First-principles data

Within DFT-r2SCAN, Sr3GeO5 [I4cm] is found to have an energy offset between the first and second valence bands of 0.00 eV.
Within DFT-r2SCAN, CaAu8Sn2 [Immm] is found to have a real part of the dielectric constant at a wavelength of 633 nm of -16 and an optical dielectric constant (imaginary part, 633 nm) of 19.